Calculations on the Sc<sub>2</sub>ZrS<sub>4</sub>(100) surface in I4/mmm, #139 with RPBE yield a *CO adsorption energy ΔE from RPBE of -0.54 eV. Calculations on CaSnN2 in #43 with r2SCAN+rVV10 yield a magnetization M of 0.00 μ_B/atom. With r²SCAN, we obtain for PrNi<sub>9</sub>Si<sub>2</sub> in I4<sub>1</sub>/amd, #141 a volume of 12.2 Å^3/atom. Calculations on Bi<sub>2</sub>Sb<sub>2</sub>SiO<sub>8</sub> in Pcca, #54 with r²SCAN yield a magnetization M of 0.00 μ_B/atom. With r²SCAN, we obtain for the (111) surface of Pt3Cd in Pm-3m a work function of 5.01 eV. Calculations on YNiSi in I4<sub>1</sub>md, #109 with PBEsol yield a magnetization M of 0.00 μ_B/atom. Calculations on La2NiZn2 in Cmcm with PBEsol yield a modulus of elasticity in shear of 12 GPa and an elastic modulus (E) of 35 GPa. With HSE06, we obtain for Rb<sub>2</sub>MgO<sub>2</sub> in I-42d, #122 a volume of 18.4 Å^3/atom. Experimentally, NbSi2 (P6222) has a density of 5.45 g/cm³ (pycnometric, pycnometry). With r²SCAN, we obtain for hexagonal NbSi<sub>2</sub> a density of 5.67 g/cm^3, an E<sub>coh</sub> per atom of 5.79 eV per atom and a density of states at the Fermi level of 0.34 per eV per atom. With r2SCANh, we obtain for Cu<sub>15</sub>Zn<sub>8</sub>InSi<sub>8</sub>Te<sub>16</sub>S<sub>16</sub> in P1, #1 a magnetization M of 0.00 μ_B/atom. Calculations on Li<sub>3</sub>OF in Pm-3m, #221 with HSE06 yield a theoretical minimum direct band gap of 6.09 eV. With r²SCAN, we obtain for the (10-11) surface of CoPt2Sn3 in P63/mmc a surface energy per unit area of 1.23 J m-2. With r2SCAN with the RPA's correction, we obtain for V<sub>3</sub>Mn<sub>4</sub>Al in Im-3m, #229 a mean formation energy of a set of vacancies (RPA-corrected) of 2.65 eV. Calculations on CdInBr3 in Pnma with r2SCAN+rVV10 yield a density of 5.27 g/cm^3, an energy above the convex hull of competing phases of -1 meV atom⁻¹ and an E<sub>coh</sub> per atom of 2.61 eV per atom. With r2SCAN+rVV10, we obtain for Ag<sub>2</sub>BeSiSe<sub>2</sub>S<sub>2</sub> in Pc, #7 a density of 4.80 g/cm^3 and an E<sub>coh</sub> per atom of 3.88 eV per atom. Calculations on the Sc<sub>2</sub>Zr<sub>7</sub>N<sub>10</sub>(130) surface in Cmcm, #63 with r²SCAN yield a work function of 2.27 eV. With r²SCAN, we obtain for Ba<sub>3</sub>Ni<sub>17</sub>Ga<sub>10</sub> in P-3m1, #164 (remark: the magnetic order is undecided) a maximum local moment m<sub>max</sub> of 0.07 Bohr magnetons, a saturation magnetic polarisation J<sub>s</sub> of 0.00 T, an absolute value of the spin polarization at E<sub>F</sub> of 0.00 % and an energy advantage of parallel spin alignment over the best alternative arrangement of 1 meV per magnetic atom. Calculations on the (103) surface of Cu<sub>4</sub>O<sub>3</sub>(O<sub>2</sub>) in P-4m2, #115 with PBEsol yield a surface energy per unit area of 0.79 J m-2. With HSE06, we obtain for PbIn<sub>2</sub>O<sub>4</sub> in Pnma, #62 a theoretical minimum direct band gap of 3.42 eV and a theoretical electronic band gap E<sub>g</sub> with SOC included of 3.06 eV. Calculations on LiSr<sub>4</sub>B<sub>3</sub>N<sub>6</sub> in Im-3m, #229 with PBEsol yield a theoretical minimum direct band gap of 3.00 eV. Calculations on CsNi<sub>25</sub>Sn<sub>5</sub>Te<sub>10</sub> in P4/m, #83 with r2SCAN+rVV10 yield a modulus of elasticity in shear of 17 GPa and an elastic modulus (E) of 40 GPa. Calculations on CoOs<sub>3</sub>Si<sub>4</sub> in Im-3m, #229 with r²SCAN yield a density of 12.50 g/cm^3, an energy above the convex hull of competing phases of 131 meV atom⁻¹, an E<sub>coh</sub> per atom of 6.24 eV per atom and a density of states at the Fermi level of 0.27 per eV per atom. With r²SCAN, we obtain for the Ta<sub>3</sub>Au<sub>4</sub>(001) surface in I4/mmm, #139 a work function of 4.35 eV. With r2SCAN+rVV10, we obtain for AgAl<sub>3</sub>As<sub>2</sub>Te<sub>2</sub> in P-4m2, #115 a formation energy of -0.47 eV per atom.